WFe4SiB2 in I4/mcm, (001) surface / r²SCAN / E_vac − EF 4.99 eV
Bi3Ag3NiSc in Pmm2 / r2SCAN+rVV10 / theoretical density 9.73 g/cm3 / energy above the convex hull of competing phases 43 meV atom⁻¹ / atomization energy per atom 3.51 eV atom⁻¹ / total DOS at the Fermi energy 0.20 per eV per atom